BaSrCa$_{2}$Ti$_{4}$O$_{12}$ in #139 by PBEsol (remark: doubtful: it includes the strain energy of another functional's geometry) → excess enthalpy over a mechanical mixture of P4/mmm BaCaTi$_{2}$O$_{6}$ and P4/mmm SrCaTi$_{2}$O$_{6}$ 2.323 meV atom⁻¹